TlDy₂InSe₄ (space group R3̄m) | r2SCAN+rVV10 | bulk modulus: 45 GPa
Tl2CeO3 (space group C2/m) | r2SCAN | bulk modulus: 72 GPa
NiTc2O8 (space group P-3c1) | r2SCAN+U | bulk modulus: 16 GPa
Co₃Ge (space group Cmcm) | r2SCAN | bulk modulus: 193 GPa
fresnoite-type Rb₂V₃O₈ | r2SCAN | bulk modulus: 42 GPa
Na2ZnGeS4 (space group Pc) | r2SCAN | bulk modulus: 30 GPa
MnSc3Zr4N8 (space group C222) | r2SCAN | bulk modulus: 232 GPa
MgPdTeO6 (space group P321) | r2SCAN | bulk modulus: 158 GPa
Li₃AlSb₂ (space group I4̄2d) | r2SCAN | bulk modulus: 36 GPa
Sr₂GaCrO₆ (space group Fm3̄m) | r2SCAN+U | bulk modulus: 182 GPa
LiCaLaTeO6 (space group Pc) | r2SCAN | bulk modulus: 94 GPa
kesterite-type Cu₂ZnGeTe₄ | r2SCAN+rVV10 | bulk modulus: 57 GPa
CsInB₂N₂ (space group P6̄m2) | r2SCAN+rVV10 | bulk modulus: 40 GPa
π-GeS (space group P213) | r2SCAN+rVV10 | bulk modulus: 28 GPa; vs experimental value: GeS (alpha-SnS type, Pnma): bulk modulus 40.7 GPa
ordered Ba₀.₅Sr₀.₅O₂ (space group C2/m) | r2SCAN | bulk modulus: 56 GPa
SrCa₂B₁₂O₂₁ (space group Pmn2₁) | r2SCAN | bulk modulus: 149 GPa
Mg₈Hg₇TcTe₁₆ (space group R3m) | r2SCAN+rVV10 | bulk modulus: 41 GPa
cubic FeV₂O₄ | r2SCAN | bulk modulus: 203 GPa
Ga₂AlP₃ (space group P3m1) | r2SCAN | bulk modulus: 89 GPa
ScIr₇ (space group Fm3̄m) | r2SCAN | bulk modulus: 323 GPa
La₂SbN (space group P2₁/m) | r2SCAN | bulk modulus: 62 GPa
AgCu₂O₄ (space group P2₁/c) | r2SCAN | bulk modulus: 81 GPa
HfTi3N4 (space group I4/mmm) | r2SCAN | bulk modulus: 287 GPa
Nb₃N₅ (space group Cmcm) | r2SCAN | bulk modulus: 232 GPa
Cd₅Ga₆O₁₄ (space group Cmc2₁) | r2SCAN | bulk modulus: 115 GPa
Ni₂PtTe₂ (space group P2₁/m) | r2SCAN | bulk modulus: 78 GPa
Zn₃Al₆SiP₄Se₈ (space group P2) | r2SCAN | bulk modulus: 58 GPa
ReCo₂Ni₂ (space group C2/m) | r2SCAN | bulk modulus: 255 GPa
ScMgGeAs (space group Cmcm) | r2SCAN | bulk modulus: 67 GPa
Hf₂ZnGa₃ (space group Cmmm) | r2SCAN | bulk modulus: 116 GPa
cubic dititanium carbide | r2SCAN | bulk modulus: 148 GPa
TaPt₉Sn₂ (space group P6₃/mmc) | r2SCAN | bulk modulus: 235 GPa